DFT results

crystal & symmetry & system & measured & functional & remark & result \\
\hline
LaCo2 & Fd-3m & no spin & - & DFT-PBEsol & doubtful & mean density of states in a window of roughly ±0.2 eV centred on EF 1.399 states/eV per atom \\
tetragonal MoMn2Al5 & I4/mmm & uniaxial strain ∥ [100]: -4.5% & - & DFT-r2SCAN & - & mean density of states in a window of roughly ±0.2 eV centred on EF 0.460 states/eV per atom; spin polarisation in the vicinity of the Fermi level 13.54 %; maximum atom-resolved spin moment 2.772 μB; elastic strain energy 11.55 meV atom⁻¹; uniaxial stress σ (positive in tension) -4.748 GPa \\
orthorhombic CsRb3Rh2Sb4 & Amm2 & - & - & DFT (LDA) & doubtful & mean density of states in a window of roughly ±0.2 eV centred on EF 0.517 states/eV per atom \\
monoclinic Co3PtGe4 & C2/m & - & - & DFT-PBEsol & - & mean density of states in a window of roughly ±0.2 eV centred on EF 0.500 states/eV per atom; shear modulus (VRH average) 75.29 GPa; Young's modulus (Voigt–Reuss–Hill average) 196.2 GPa; isotropic Poisson ratio (VRH) 0.303; longitudinal wave velocity of the polycrystalline aggregate 5.144 km s⁻¹; shear sound speed (polycrystalline) 2.737 km s⁻¹ \\
half-Heusler ErPdBi & - & - & - & MS-B86bl & - & mean density of states in a window of roughly ±0.2 eV centred on EF 2.657 states/eV per atom; Fermi velocity averaged over the Fermi surface 0.507 10⁵ m/s; spin polarisation in the vicinity of the Fermi level -94.21 %; maximum atom-resolved spin moment 2.718 μB \\
PdAu4Ag & F-43m & - & - & TPSS & - & mean density of states in a window of roughly ±0.2 eV centred on EF 0.333 states/eV per atom \\
monoclinic Ag7Al3 & C2/m & - & - & DFT-PBEsol & doubtful & mean density of states in a window of roughly ±0.2 eV centred on EF 0.238 states/eV per atom \\
hcp Ru & - & - & shear modulus = 171 GPa (hcp, 298 K, approximate), Young's modulus = 413.7 GPa (polycrystal, 293 K), Poisson's ratio = 0.25 (hcp), longitudinal speed of sound = 6530 m/s & DFT-r2SCAN & - & mean density of states in a window of roughly ±0.2 eV centred on EF 0.785 states/eV per atom; shear modulus (VRH average) 207.4 GPa; Young's modulus (Voigt–Reuss–Hill average) 517.2 GPa; energy relative to fcc -118.9 meV atom⁻¹; isotropic Poisson ratio (VRH) 0.247; longitudinal wave velocity of the polycrystalline aggregate 7.057 km s⁻¹ \\
Pt2CoAl3 & P4/mmm & - & - & OFR2 & - & mean density of states in a window of roughly ±0.2 eV centred on EF 0.520 states/eV per atom \\
orthorhombic Fe3Co & Immm & - & - & N12 & - & mean density of states in a window of roughly ±0.2 eV centred on EF 0.545 states/eV per atom; Fermi velocity averaged over the Fermi surface 4.279 10⁵ m/s; spin polarisation in the vicinity of the Fermi level -34.24 %; maximum atom-resolved spin moment 2.592 μB \\
rhombohedral WAl5 & R32 & - & - & LAK & - & mean density of states in a window of roughly ±0.2 eV centred on EF 0.244 states/eV per atom \\
tetragonal Sc3Ir2Zn & P4/mmm & - & - & DFT-PBEsol & - & mean density of states in a window of roughly ±0.2 eV centred on EF 0.372 states/eV per atom; shear modulus (VRH average) 68.09 GPa; Young's modulus (Voigt–Reuss–Hill average) 174.4 GPa; single-crystal elastic constant C11 216.5 GPa; single-crystal elastic constant C12 97.58 GPa; single-crystal elastic constant C13 98.14 GPa \\
tetragonal YPt2B2C & I4/mmm & - & - & DFT-HSE06 & - & mean density of states in a window of roughly ±0.2 eV centred on EF 0.283 states/eV per atom; shear modulus (VRH average) 99.21 GPa; Young's modulus (Voigt–Reuss–Hill average) 258.8 GPa; single-crystal elastic constant C11 337.3 GPa; single-crystal elastic constant C12 184.8 GPa; single-crystal elastic constant C13 131.2 GPa \\
PtZn2Ge & P63/mmc & - & - & DFT-PBEsol & - & mean density of states in a window of roughly ±0.2 eV centred on EF 0.171 states/eV per atom \\
CaLaIr4As4 & P4/mmm & - & - & DFT-PBEsol & - & mean density of states in a window of roughly ±0.2 eV centred on EF 0.533 states/eV per atom \\
hexagonal LuNi5 & P6/mmm & uniaxial strain ∥ [0001]: +2% & - & DFT-r2SCAN & - & mean density of states in a window of roughly ±0.2 eV centred on EF 0.743 states/eV per atom; spin polarisation in the vicinity of the Fermi level -53.39 %; maximum atom-resolved spin moment 0.467 μB \\
SrAg3Al2 & P6/mmm & +3% uniaxial strain along [0001], other dimensions held & - & DFT-r2SCAN & - & mean density of states in a window of roughly ±0.2 eV centred on EF 0.435 states/eV per atom; uniaxial stress σ (positive in tension) 3.575 GPa \\
tetragonal PdCuSn4 & P4/mmm & - & - & DFT-HSE06 & - & mean density of states in a window of roughly ±0.2 eV centred on EF 0.330 states/eV per atom \\
cubic LaO2 & Fm-3m & - & - & MS1 & doubtful: a missing or small moment may come from starting with too little spin, or none & mean density of states in a window of roughly ±0.2 eV centred on EF 1.917 states/eV per atom; Fermi velocity averaged over the Fermi surface 1.608 10⁵ m/s; relative energy E_rel (reference: C2/m structure) 386.0 meV atom⁻¹ \\
trigonal CaMgCo2Si2 & P-3m1 & 3 GPa & - & SCAN+rVV10 & doubtful: the average over energy may be far from the value at the Fermi level itself, and can even change the other way & mean density of states in a window of roughly ±0.2 eV centred on EF 0.322 states/eV per atom; spin polarisation in the vicinity of the Fermi level 24.80 % \\
bcc P & - & - & - & HSE12s & - & mean density of states in a window of roughly ±0.2 eV centred on EF 0.398 states/eV per atom; Fermi velocity averaged over the Fermi surface 18.66 10⁵ m/s \\
tetragonal Ir3Rh5 & P4/mmm & - & - & DFT-HSE06 & - & mean density of states in a window of roughly ±0.2 eV centred on EF 0.708 states/eV per atom \\
rhombohedral Ti2W2C3 & R3m & - & - & DFT-PBEsol & - & mean density of states in a window of roughly ±0.2 eV centred on EF 0.481 states/eV per atom \\
InAl2C & R-3m & - & - & vdW-DF3-opt2 & - & mean density of states in a window of roughly ±0.2 eV centred on EF 0.135 states/eV per atom \\